Simulation summary

At the PBEsol on HSE06 geometries level, Ga on Zr's site next to N on O's site in monoclinic ZrO2 [P21/c] (charge +1, spin 1/2, on the O site with 3 Zr at a mean 2.09 Å, about C1 symmetry, nucleus: O with 1 N at 1.38 Å and 3 Zr at 2.18 to 2.38 Å, 1.38 Å from the atom with the most spin) (remark: this charge is never the stable one) shows an a$_{iso}$(¹⁷O) of -5.87 MHz, an axial component of the ¹⁷O hyperfine tensor, (A∥ − A$_{iso}$)/2 of -27.8 MHz, a ¹⁷O C$_{Q}$ of -10.0 MHz and a N↑ − N↓ in the atom's Voronoi cell of 0.161 electrons. According to DD-PBE0 on HSE06 geometries, the N$_{O}$–Ca$_{Hf}$ pair in monoclinic HfO$_{2}$ [P2$_{1}$/c, no. 14] (charge +2, spin 1/2, on the O site with 3 Hf at a mean 2.08 Å, about C1 symmetry, nucleus: O with 3 Hf at 2.05 to 2.12 Å, 2.59 Å from the atom with the most spin) has an a$_{iso}$(¹⁷O) of -4.43 MHz, an axial component of the ¹⁷O hyperfine tensor, (A∥ − A$_{iso}$)/2 of -3.82 MHz, a ¹⁷O C$_{Q}$ of -0.98 MHz and a N↑ − N↓ in the atom's Voronoi cell of 0.021 electrons. At the hybrid DFT (HSE06) level, Ir on Sn's site in rutile SnO2 [P42/mnm] (charge +1, spin 1, about D2h symmetry, nucleus: O with 1 Ir at 1.97 Å and 2 Sn at 2.09 to 2.12 Å, 1.97 Å from the atom with the most spin, mean of 4 alike) shows an a$_{iso}$(¹⁷O) of -5.21 MHz, an axial component of the ¹⁷O hyperfine tensor, (A∥ − A$_{iso}$)/2 of -9.36 MHz, a ¹⁷O C$_{Q}$ of 5.81 MHz, a η$_{EFG}$ of 0.77, a N↑ − N↓ in the atom's Voronoi cell of 0.104 electrons and a s-orbital spin population in the atom's PAW sphere of 0.002 electrons. At the DD-PBE0 on HSE06 geometries level, the Zr$_{Al}$–Si$_{Al}$ pair in α-Al$_{2}$O$_{3}$ [R$\bar{3}$c, no. 167] (charge +1, spin 1/2, about C1 symmetry, nucleus: O with 1 Si at 1.69 Å, 2 Al at 1.90 to 2.17 Å and 1 Zr at 2.09 Å, 2.09 Å from the atom with the most spin) (remark: this charge is never the stable one) shows an a$_{iso}$(¹⁷O) of -15.9 MHz, an axial component of the ¹⁷O hyperfine tensor, (A∥ − A$_{iso}$)/2 of -5.76 MHz, a ¹⁷O C$_{Q}$ of -3.89 MHz and a N↑ − N↓ in the atom's Voronoi cell of 0.069 electrons.